SiHCl₃/amorphous InGaZnO₄ adsorption system with a bare substrate, 0.86 intact molecules per nm² / rev-vdW-DF2//r²SCAN+rVV10 (remark: not checked against measurements; partly dissociated, with a bond stretched by over 18%; one small patch, and a learned potential made the glass; at best metastable, as a reacted form is lower in r2SCAN+rVV10) / adsorption energy (negative if bound) -1.03 eV
H₂O on the clean diamond(100)-(2×1) surface with symmetric dimers, 0.99 intact molecules per nm² / r²SCAN+rVV10 (remark: this method missed its lab check; a lower magnetic state wasn't used; at best metastable, as a reacted form is lower in r2SCAN+rVV10) / adsorption energy (negative if bound) -0.28 eV
Si(nPr)(OMe)3 adsorbed on α-cristobalite SiO2(101) with 2.4 OSiMe3 and 2.4 OH per nm², 0.61 intact molecules per nm² / ωB97M-V//r²SCAN+rVV10 (remark: not checked against measurements; distant slab atoms move, so it may depend on the cell's size; one of several forms of this termination) / adsorption energy (negative if bound) -0.89 eV
pyridine adsorbed on aminated monoclinic HfO2(001), with 3.8 bridging NH2 and 3.8 bridging OH per nm², 0.95 intact molecules per nm² / RPA@PBEsol//r²SCAN+rVV10 (remark: not checked against measurements; the surface is metastable, as it has a lower form) / adsorption energy (negative if bound) -0.75 eV
RuCp2 adsorbed on 4H-SiC(0001), with one H on each top Si atom, 1.02 intact molecules per nm² / ωB97M-V//r²SCAN+rVV10 (remark: not checked against measurements) / adsorption energy (negative if bound) -0.48 eV
atomic Cl on mono-H-terminated Ge(111), at an adsorbate coverage of 0.80 per square nanometre / HSE06-D3//r²SCAN+rVV10 (remark: not checked against measurements; at best metastable, as a reacted form is lower in r2SCAN+rVV10; a bond of the surface opens) / adsorption energy (negative if bound) -1.38 eV / E_ads (vs. ½ Cl₂) -0.06 eV
SiMe2(NMe2)2 adsorbed on TiN(111), with a full layer of NH in the places of the next N, 1.08 intact molecules per nm² / rev-vdW-DF2 (remark: not checked against measurements; an idealized termination) / adsorption energy (negative if bound) -0.55 eV
AlBr₃ adsorbed on the Al/Sc-terminated Al₃Sc(111) surface / optB88-vdW//rev-vdW-DF2 (remark: the same calculation in rev-vdW-DF2 missed its lab check) / adsorption energy E_ads (negative = bound) -2.08 eV / ΔE_f (vs. Al(s), HBr(g), H₂(g)) -5.34 eV
AlI adsorbed on the Mo (110) facet / optB88-vdW//rev-vdW-DF2 (remark: the same calculation in rev-vdW-DF2 missed its lab check) / adsorption energy E_ads (negative = bound) -3.08 eV / ΔE_f (vs. Al(s), HI(g), H₂(g)) -2.76 eV
Ta(NMe2)5 adsorbed on bare RuAl(110), 1.00 intact molecules per nm² / vdW-DF2 (remark: the same calculation in r2SCAN+rVV10 missed its lab check; at best metastable, as a reacted form is lower in r2SCAN+rVV10) / adsorption energy (negative if bound) -1.07 eV
atomic F adsorbed on GaN(0001), with three F for every four top Ga atoms, at an adsorbate coverage of 0.95 per square nanometre / rev-vdW-DF2//r²SCAN+rVV10 (remark: not checked against measurements; a self-trapped state could be lower; the gap nearly closes, so it's sensitive to the cell and method; the slab has an unscreened polarization field; a bond of the surface opens) / adsorption energy (negative if bound) -3.09 eV / E_ads (vs. ½ F₂) -1.91 eV
atomic Cl adsorbed on fluorinated monoclinic ZrO2(-111), with 18.0 F per nm², at an adsorbate coverage of 0.75 per square nanometre / r²SCAN+rVV10 (remark: not checked against measurements; the surface is metastable, as it has a lower form) / adsorption energy (negative if bound) -0.44 eV / E_ads (vs. ½ Cl₂) 0.87 eV
H₂S on the bare nickel (111) surface, 1.20 intact molecules per nm² / vdW-DF2 (remark: the same calculation in r2SCAN+rVV10 missed its lab check; at best metastable, as a reacted form is lower in r2SCAN+rVV10) / adsorption energy (negative if bound) -0.48 eV
WCl5 adsorbed on amorphous Si3N4 with 4.3 NH2 and 4.3 NH per nm², coverage 0.86 per nm², intact / ωB97M-V//r²SCAN+rVV10 (remark: not checked against measurements; one small patch, and a learned potential made the glass; the surface is metastable, as it has a lower form; a bond of the surface opens) / adsorption energy (negative if bound) -2.37 eV
RhCl₃ adsorbed on the Rh (111) facet / r²SCAN+rVV10//rev-vdW-DF2 (remark: the same calculation in rev-vdW-DF2 missed its lab check; some starts fell apart, so it may be short-lived; the slab's lower magnetic state isn't used) / adsorption energy E_ads (negative = bound) -5.32 eV / ΔE_f (vs. Rh(s), HCl(g), H₂(g)) -2.71 eV
HCl adsorbed on Si-terminated tetragonal WSi2(112) / RPBE//rev-vdW-DF2 (remark: the same calculation in rev-vdW-DF2 missed its lab check) / adsorption energy E_ads (negative = bound) 0.02 eV
pyridine adsorbed on hydroxylated β-Ga2O3(010), with 5.8 terminal OH and 5.8 bridging OH per nm², 0.73 intact molecules per nm² / r²SCAN+rVV10 (remark: not checked against measurements) / adsorption energy (negative if bound) -1.39 eV
Si₃H₈ adsorbed on the Co/Si-terminated CoSi(100) surface / optB88-vdW//rev-vdW-DF2 (remark: the same calculation in rev-vdW-DF2 missed its lab check; an adsorbate has partly split; some starts fell apart, so it may be short-lived) / adsorption energy E_ads (negative = bound) -3.15 eV / ΔE_f [SiH₄(g)/H₂(g) reference] -2.96 eV
PF₃ on Ir(111) with 5.6 preadsorbed CO per nm², surface cell area 1.61 nm² / RPBE//rev-vdW-DF2 (remark: the same calculation in rev-vdW-DF2 missed its lab check on clean surfaces) / adsorption energy E_ads (negative = bound) -1.01 eV
SiH₄ adsorbate on a Mo/Si-terminated (110) slab of tetragonal MoSi₂ / rev-vdW-DF2 (remark: this method missed its lab check) / adsorption energy E_ads (negative = bound) -1.29 eV
tetramethylethylenediamine adsorbed on hydroxylated α-Al2O3(0001), with 15.3 bridging OH per nm², coverage 0.73 per nm², intact / r²SCAN+rVV10 (remark: not checked against measurements) / adsorption energy (negative if bound) -1.18 eV
H2S adsorbed on fluorinated MgO(111), with 13.1 bridging F per nm², 1.09 intact molecules per nm² / r²SCAN+rVV10 (remark: not checked against measurements) / adsorption energy (negative if bound) -0.14 eV
InMe3 adsorbed on fluorinated rutile TiO2(110), with 5.2 terminal F and 5.2 bridging F per nm², coverage 0.87 per nm², intact / rev-vdW-DF2//r²SCAN+rVV10 (remark: not checked against measurements; partly dissociated, with a bond stretched by over 18%; the gap nearly closes, so it's sensitive to the cell and method; depends on the slab's thickness; the surface is metastable, as it has a lower form; at best metastable, as a reacted form is lower in r2SCAN+rVV10) / adsorption energy (negative if bound) -1.09 eV
TaCl₅ adsorbed on clean cubic TaN(100) (distorted), 0.65 intact molecules per nm² / vdW-DF2 (remark: the same calculation in r2SCAN+rVV10 missed its lab check; the clean slab has a lower form in this method; the thin slab distorts; the surface is metastable, as it has a lower form) / adsorption energy (negative if bound) -4.00 eV